First-principles data

Calculations on the gas-phase reaction RhCl(PF3)2 + H2 → RhH(PF3)2 + HCl with transition-state theory on PBE0-D3(BJ)//ωB97M-V (remark: not checked against measurements; the saddle lies below the separated products; oxidative addition wasn't searched) yield a log10 of the rate per molecule in s⁻¹ under 100 Pa of the co-reactant (200 °C) of -0.9, a log10 of the rate per molecule in s⁻¹ under 100 Pa of the co-reactant (300 °C) of 0.7 and a log10 of the rate per molecule in s⁻¹ under 100 Pa of the co-reactant (400 °C) of 1.8. Calculations on the gas-phase reaction Rh(tfac)3 + H2 → RhH(tfac)2 + Htfac (tfac: trifluoroacetylacetonato) with transition-state theory on ωB97M-V//PBE0-D3(BJ) (remark: not checked against measurements; oxidative addition wasn't searched) yield a log10 of the rate per molecule in s⁻¹ under 100 Pa of the co-reactant (200 °C) of -12.1, a log10 of the rate per molecule in s⁻¹ under 100 Pa of the co-reactant (300 °C) of -9.2 and a log10 of the rate per molecule in s⁻¹ under 100 Pa of the co-reactant (400 °C) of -7.1. Calculations on the gas-phase reaction Zr(MeCp)2Me(OMe) + NH3 → Zr(MeCp)2(NH2)(OMe) + CH4 with transition-state theory on ωB97M-V//PBE0-D3(BJ) (remark: not checked against measurements; the barrier from the reactants' complex may be much higher) yield a log10 of the rate per molecule in s⁻¹ under 100 Pa of the co-reactant (200 °C) of -8.4, a log10 of the rate per molecule in s⁻¹ under 100 Pa of the co-reactant (300 °C) of -6.5 and a log10 of the rate per molecule in s⁻¹ under 100 Pa of the co-reactant (400 °C) of -5.2. Calculations on the gas-phase reaction Ru(acac)3 + NH3 → Ru(NH2)(acac)2 + Hacac (acac: acetylacetonato) with transition-state theory on ωB97M(2)//PBE0-D3(BJ) (remark: not checked against measurements; the saddle lies below the separated products; a lower saddle may have been missed; the barrier from the reactants' complex may be much higher) yield a log10 of the rate per molecule in s⁻¹ under 100 Pa of the co-reactant (200 °C) of -9.9, a log10 of the rate per molecule in s⁻¹ under 100 Pa of the co-reactant (300 °C) of -7.7 and a log10 of the rate per molecule in s⁻¹ under 100 Pa of the co-reactant (400 °C) of -6.2. With transition-state theory on PBE0-D3(BJ), we obtain for the gas-phase reaction Al(acac)3 + HF → AlF(acac)2 + Hacac (acac: acetylacetonato) (remark: not checked against measurements; the barrier from the reactants' complex may be much higher) a log10 of the rate per molecule in s⁻¹ under 100 Pa of the co-reactant (200 °C) of -8.6, a log10 of the rate per molecule in s⁻¹ under 100 Pa of the co-reactant (300 °C) of -6.6 and a log10 of the rate per molecule in s⁻¹ under 100 Pa of the co-reactant (400 °C) of -5.1. Calculations on the gas-phase reaction Mo(NtBu)2(StBu)2 + H2 → Mo(NtBu)2H(StBu) + tBuSH with transition-state theory on PBE0-D3(BJ) (remark: not checked against measurements) yield a log10 of the rate per molecule in s⁻¹ under 100 Pa of the co-reactant (200 °C) of -9.2, a log10 of the rate per molecule in s⁻¹ under 100 Pa of the co-reactant (300 °C) of -6.9 and a log10 of the rate per molecule in s⁻¹ under 100 Pa of the co-reactant (400 °C) of -5.2. With transition-state theory on CCSD(T)//PBE0-D3(BJ), we obtain for the gas-phase reaction SiH3(NsBu2) + HF → SiH2F(NsBu2) + H2 (remark: not checked against measurements; the barrier from the reactants' complex may be much higher) a log10 of the rate per molecule in s⁻¹ under 100 Pa of the co-reactant (200 °C) of -11.0, a log10 of the rate per molecule in s⁻¹ under 100 Pa of the co-reactant (300 °C) of -8.7 and a log10 of the rate per molecule in s⁻¹ under 100 Pa of the co-reactant (400 °C) of -7.0. With transition-state theory on r2SCAN-D4//PBE0-D3(BJ), we obtain for the gas-phase reaction Sc(NMe2)3 + NH3 → Sc(NH2)(NMe2)2 + HNMe2 (remark: not checked against measurements; the saddle lies below the separated products; the reactants first form a complex; the barrier from the reactants' complex may be much higher; at the collision or kT/h limit) a log10 of the rate per molecule in s⁻¹ under 100 Pa of the co-reactant (400 °C) of 6.9. With transition-state theory on r2SCAN-D4//PBE0-D3(BJ), we obtain for the gas-phase reaction IrCl(PF3)2 + NH3 → Ir(NH2)(PF3)2 + HCl (remark: not checked against measurements; the saddle lies below the separated products; the barrier from the reactants' complex may be much higher) a log10 of the rate per molecule in s⁻¹ under 100 Pa of the co-reactant (200 °C) of -2.8, a log10 of the rate per molecule in s⁻¹ under 100 Pa of the co-reactant (300 °C) of -1.9 and a log10 of the rate per molecule in s⁻¹ under 100 Pa of the co-reactant (400 °C) of -1.2. Calculations on the gas-phase reaction Mo(MeCp)(CO)2(NO) + NH3 → Mo(NH2)(CO)2(NO) + MeCpH with transition-state theory on ωB97M(2)//PBE0-D3(BJ) (remark: not checked against measurements; the saddle lies below the separated products; the barrier from the reactants' complex may be much higher) yield a log10 of the rate per molecule in s⁻¹ under 100 Pa of the co-reactant (200 °C) of -16.2, a log10 of the rate per molecule in s⁻¹ under 100 Pa of the co-reactant (300 °C) of -12.8 and a log10 of the rate per molecule in s⁻¹ under 100 Pa of the co-reactant (400 °C) of -10.5. Calculations on the gas-phase reaction SiPh(OMe)3 + H2O → Si(OH)(OMe)3 + C6H6 with transition-state theory on ωB97M-V//PBE0-D3(BJ) (remark: not checked against measurements; the barrier from the reactants' complex may be much higher) yield a log10 of the rate per molecule in s⁻¹ under 100 Pa of the co-reactant (200 °C) of -15.4, a log10 of the rate per molecule in s⁻¹ under 100 Pa of the co-reactant (300 °C) of -12.4 and a log10 of the rate per molecule in s⁻¹ under 100 Pa of the co-reactant (400 °C) of -10.3. Calculations on the gas-phase reaction InEt2(hmds) + H2O → InEt2(OH) + SiMe3(NHSiMe3) (hmds: bis(trimethylsilyl)amido) with transition-state theory on r2SCAN-D4//PBE0-D3(BJ) (remark: not checked against measurements; the saddle lies below the separated products; the reactants first form a complex; the barrier from the reactants' complex may be much higher) yield a log10 of the rate per molecule in s⁻¹ under 100 Pa of the co-reactant (200 °C) of 5.2, a log10 of the rate per molecule in s⁻¹ under 100 Pa of the co-reactant (300 °C) of 4.7 and a log10 of the rate per molecule in s⁻¹ under 100 Pa of the co-reactant (400 °C) of 4.3. With transition-state theory on ωB97M(2)//PBE0-D3(BJ), we obtain for the gas-phase reaction ZnBr2 + H2S → ZnBr(SH) + HBr (remark: not checked against measurements; the saddle lies below the separated products; the barrier from the reactants' complex may be much higher) a log10 of the rate per molecule in s⁻¹ under 100 Pa of the co-reactant (200 °C) of -1.9, a log10 of the rate per molecule in s⁻¹ under 100 Pa of the co-reactant (300 °C) of -0.9 and a log10 of the rate per molecule in s⁻¹ under 100 Pa of the co-reactant (400 °C) of -0.2. With transition-state theory on ωB97M(2)//PBE0-D3(BJ), we obtain for the gas-phase reaction Rh(MeCp)(chd) + H2 → RhH(chd) + MeCpH (chd: 1,3-cyclohexadiene) (remark: not checked against measurements; the saddle lies below the separated products; oxidative addition wasn't searched) a log10 of the rate per molecule in s⁻¹ under 100 Pa of the co-reactant (200 °C) of -19.2, a log10 of the rate per molecule in s⁻¹ under 100 Pa of the co-reactant (300 °C) of -14.0 and a log10 of the rate per molecule in s⁻¹ under 100 Pa of the co-reactant (400 °C) of -10.6. With transition-state theory on CCSD(T)//PBE0-D3(BJ), we obtain for the gas-phase reaction Si(nPr)Cl3 + H2O → Si(nPr)Cl2(OH) + HCl (remark: not checked against measurements; the barrier from the reactants' complex may be much higher) a log10 of the rate per molecule in s⁻¹ under 100 Pa of the co-reactant (200 °C) of -7.4, a log10 of the rate per molecule in s⁻¹ under 100 Pa of the co-reactant (300 °C) of -5.8 and a log10 of the rate per molecule in s⁻¹ under 100 Pa of the co-reactant (400 °C) of -4.6. Calculations on the gas-phase reaction Sb(OEt)3 + NH3 → Sb(NH2)(OEt)2 + EtOH with transition-state theory on ωB97M-V//PBE0-D3(BJ) (remark: not checked against measurements; the barrier from the reactants' complex may be much higher) yield a log10 of the rate per molecule in s⁻¹ under 100 Pa of the co-reactant (200 °C) of -7.1, a log10 of the rate per molecule in s⁻¹ under 100 Pa of the co-reactant (300 °C) of -5.6 and a log10 of the rate per molecule in s⁻¹ under 100 Pa of the co-reactant (400 °C) of -4.5. With transition-state theory on ωB97M-V//PBE0-D3(BJ), we obtain for the gas-phase reaction Co(iPr-amd)2 + NH3 → Co(NH2)(iPr-amd) + HiPr-amd (iPr-amd: N,N'-diisopropylacetamidinato) (remark: not checked against measurements; the saddle lies below the separated products; the reactants first form a complex; the barrier from the reactants' complex may be much higher) a log10 of the rate per molecule in s⁻¹ under 100 Pa of the co-reactant (200 °C) of -1.2, a log10 of the rate per molecule in s⁻¹ under 100 Pa of the co-reactant (300 °C) of 0.9 and a log10 of the rate per molecule in s⁻¹ under 100 Pa of the co-reactant (400 °C) of 2.0. With transition-state theory on r2SCAN-D4//PBE0-D3(BJ), we obtain for the gas-phase reaction Rh(acac)3 + NH3 → Rh(NH2)(acac)2 + Hacac (acac: acetylacetonato) (remark: not checked against measurements; the saddle lies below the separated products; a lower saddle may have been missed; the barrier from the reactants' complex may be much higher) a log10 of the rate per molecule in s⁻¹ under 100 Pa of the co-reactant (200 °C) of -9.7, a log10 of the rate per molecule in s⁻¹ under 100 Pa of the co-reactant (300 °C) of -7.4 and a log10 of the rate per molecule in s⁻¹ under 100 Pa of the co-reactant (400 °C) of -5.8. Calculations on the gas-phase reaction NbEt5 + H2O → NbEt4(OH) + C2H6 with transition-state theory on PBE0-D3(BJ) (remark: not checked against measurements; the barrier from the reactants' complex may be much higher) yield a log10 of the rate per molecule in s⁻¹ under 100 Pa of the co-reactant (200 °C) of -0.3, a log10 of the rate per molecule in s⁻¹ under 100 Pa of the co-reactant (300 °C) of 0.1 and a log10 of the rate per molecule in s⁻¹ under 100 Pa of the co-reactant (400 °C) of 0.4. Calculations on the gas-phase reaction SbMe3 + H2O → SbMe2(OH) + CH4 with transition-state theory on ωB97M(2)//PBE0-D3(BJ) (remark: not checked against measurements; the barrier from the reactants' complex may be much higher) yield a log10 of the rate per molecule in s⁻¹ under 100 Pa of the co-reactant (200 °C) of -17.6, a log10 of the rate per molecule in s⁻¹ under 100 Pa of the co-reactant (300 °C) of -14.0 and a log10 of the rate per molecule in s⁻¹ under 100 Pa of the co-reactant (400 °C) of -11.4. Calculations on the gas-phase reaction LaEt3 + NH3 → LaEt2(NH2) + C2H6 with transition-state theory on PBE0-D3(BJ) (remark: not checked against measurements; the reactants first form a complex; the barrier from the reactants' complex may be much higher) yield a log10 of the rate per molecule in s⁻¹ under 100 Pa of the co-reactant (200 °C) of 6.4, a log10 of the rate per molecule in s⁻¹ under 100 Pa of the co-reactant (300 °C) of 5.9 and a log10 of the rate per molecule in s⁻¹ under 100 Pa of the co-reactant (400 °C) of 5.5. Calculations on the gas-phase reaction MoCl6 + H2O → MoCl5(OH) + HCl with transition-state theory on CCSD(T)//PBE0-D3(BJ) (remark: not checked against measurements; the barrier from the reactants' complex may be much higher) yield a log10 of the rate per molecule in s⁻¹ under 100 Pa of the co-reactant (200 °C) of -5.0, a log10 of the rate per molecule in s⁻¹ under 100 Pa of the co-reactant (300 °C) of -3.5 and a log10 of the rate per molecule in s⁻¹ under 100 Pa of the co-reactant (400 °C) of -2.4. Calculations on the gas-phase reaction Ge2H6 + H2O → GeH2(GeH3)(OH) + H2 with transition-state theory on ωB97M-V//PBE0-D3(BJ) (remark: not checked against measurements; the barrier from the reactants' complex may be much higher) yield a log10 of the rate per molecule in s⁻¹ under 100 Pa of the co-reactant (200 °C) of -18.6, a log10 of the rate per molecule in s⁻¹ under 100 Pa of the co-reactant (300 °C) of -14.7 and a log10 of the rate per molecule in s⁻¹ under 100 Pa of the co-reactant (400 °C) of -11.9. With transition-state theory on ωB97M-V//PBE0-D3(BJ), we obtain for the gas-phase reaction Rh(EtCp)(chd) + H2 → RhH(chd) + EtCpH (chd: 1,3-cyclohexadiene) (remark: not checked against measurements; the saddle lies below the separated products; oxidative addition wasn't searched) a log10 of the rate per molecule in s⁻¹ under 100 Pa of the co-reactant (200 °C) of -17.1, a log10 of the rate per molecule in s⁻¹ under 100 Pa of the co-reactant (300 °C) of -13.4 and a log10 of the rate per molecule in s⁻¹ under 100 Pa of the co-reactant (400 °C) of -10.8. Calculations on the gas-phase reaction SiH3Cl + NH3 → SiH3(NH2) + HCl with transition-state theory on ωB97M-V//PBE0-D3(BJ) (remark: not checked against measurements; the barrier from the reactants' complex may be much higher) yield a log10 of the rate per molecule in s⁻¹ under 100 Pa of the co-reactant (200 °C) of -3.6, a log10 of the rate per molecule in s⁻¹ under 100 Pa of the co-reactant (300 °C) of -2.5 and a log10 of the rate per molecule in s⁻¹ under 100 Pa of the co-reactant (400 °C) of -1.7. Calculations on the gas-phase reaction ZrMe4 + NH3 → ZrMe3(NH2) + CH4 with transition-state theory on PBE0-D3(BJ) (remark: not checked against measurements; the barrier from the reactants' complex may be much higher) yield a log10 of the rate per molecule in s⁻¹ under 100 Pa of the co-reactant (200 °C) of 0.2, a log10 of the rate per molecule in s⁻¹ under 100 Pa of the co-reactant (300 °C) of 0.8 and a log10 of the rate per molecule in s⁻¹ under 100 Pa of the co-reactant (400 °C) of 1.2. Calculations on the gas-phase reaction SiH(NMe2)3 + H2O → SiH(NMe2)2(OH) + HNMe2 with transition-state theory on CCSD(T)//PBE0-D3(BJ) (remark: not checked against measurements; the barrier from the reactants' complex may be much higher) yield a log10 of the rate per molecule in s⁻¹ under 100 Pa of the co-reactant (200 °C) of -6.2, a log10 of the rate per molecule in s⁻¹ under 100 Pa of the co-reactant (300 °C) of -4.8 and a log10 of the rate per molecule in s⁻¹ under 100 Pa of the co-reactant (400 °C) of -3.8. With transition-state theory on r2SCAN-D4//PBE0-D3(BJ), we obtain for the gas-phase reaction B(OtBu)3 + HF → BF(OtBu)2 + tBuOH (remark: not checked against measurements; the barrier from the reactants' complex may be much higher) a log10 of the rate per molecule in s⁻¹ under 100 Pa of the co-reactant (200 °C) of -3.3, a log10 of the rate per molecule in s⁻¹ under 100 Pa of the co-reactant (300 °C) of -2.2 and a log10 of the rate per molecule in s⁻¹ under 100 Pa of the co-reactant (400 °C) of -1.5. Calculations on the gas-phase reaction Ru(EtCp)Et(CO)2 + NH3 → Ru(EtCp)(NH2)(CO)2 + C2H6 with transition-state theory on ωB97M(2)//PBE0-D3(BJ) (remark: not checked against measurements; the barrier from the reactants' complex may be much higher) yield a log10 of the rate per molecule in s⁻¹ under 100 Pa of the co-reactant (200 °C) of -25.1, a log10 of the rate per molecule in s⁻¹ under 100 Pa of the co-reactant (300 °C) of -20.2 and a log10 of the rate per molecule in s⁻¹ under 100 Pa of the co-reactant (400 °C) of -16.8. Calculations on the gas-phase reaction La(OiPr)3 + NH3 → La(NH2)(OiPr)2 + iPrOH with transition-state theory on r2SCAN-D4//PBE0-D3(BJ) (remark: not checked against measurements; the saddle lies below the separated products; the reactants first form a complex; the barrier from the reactants' complex may be much higher) yield a log10 of the rate per molecule in s⁻¹ under 100 Pa of the co-reactant (200 °C) of -1.1, a log10 of the rate per molecule in s⁻¹ under 100 Pa of the co-reactant (300 °C) of 0.7 and a log10 of the rate per molecule in s⁻¹ under 100 Pa of the co-reactant (400 °C) of 2.0. With transition-state theory on r2SCAN-D4//PBE0-D3(BJ), we obtain for the gas-phase reaction Si(OH)(OtBu)3 + NH3 → Si(NH2)(OH)(OtBu)2 + tBuOH (remark: not checked against measurements; the barrier from the reactants' complex may be much higher) a log10 of the rate per molecule in s⁻¹ under 100 Pa of the co-reactant (200 °C) of -12.0, a log10 of the rate per molecule in s⁻¹ under 100 Pa of the co-reactant (300 °C) of -9.6 and a log10 of the rate per molecule in s⁻¹ under 100 Pa of the co-reactant (400 °C) of -7.9. With transition-state theory on ωB97M(2)//PBE0-D3(BJ), we obtain for the gas-phase reaction Si(nPr)Cl3 + HF → Si(nPr)FCl2 + HCl (remark: not checked against measurements; the barrier from the reactants' complex may be much higher) a log10 of the rate per molecule in s⁻¹ under 100 Pa of the co-reactant (200 °C) of -11.1, a log10 of the rate per molecule in s⁻¹ under 100 Pa of the co-reactant (300 °C) of -8.7 and a log10 of the rate per molecule in s⁻¹ under 100 Pa of the co-reactant (400 °C) of -7.0.